SCAN run on Mo3WTe8 (space group Imm2) (remark: doubtful) finished: electron effective mass = 0.50 electron masses
PBE run on monoclinic Ba2LaNbS6 (space group No. 12), +1.6% (001) biaxial strain finished: electron effective mass = 0.51 electron masses